First-principles data

formula	case	functional	attractive force drawing MgF back to the surface after 50.87 fs [eV/Å]	attractive force drawing MgF back to the surface after 61.46 fs [eV/Å]	attractive force drawing MgF back to the surface after 73.65 fs [eV/Å]	attractive force drawing MgF back to the surface after 89.45 fs [eV/Å]	attractive force drawing MgF back to the surface after 108.72 fs [eV/Å]	attractive force drawing MgF back to the surface after 131.62 fs [eV/Å]
MgO(100) with 2 F substituted for each O at 5.7 per nm², from the bare surface	recoil ejection of MgF from the surface, kick along the outward normal to the group MgF as a whole with ligands that it shared with its neighbours, which has 1 Mg-O, 3 Mg-F and 2 F-Mg bonds to the surface and whose Mg lies 0.16 Å below the highest atom, 1.41 nm² cell at 0 K, one trajectory after a recoil of 16.85 eV	r2SCAN molecular dynamics	2.70	2.60	2.43	2.01	1.18	0.33